Simulation summary

[DFT-PBE] hexagonal Ni₂AsBi (space group P-6m2, hexagonal), lead dopant on a bismuth site (Pb_Bi), substituted fraction x = 1/8: electronic density of states near the Fermi level (within about 0.4 eV) = 0.593 states/eV per atom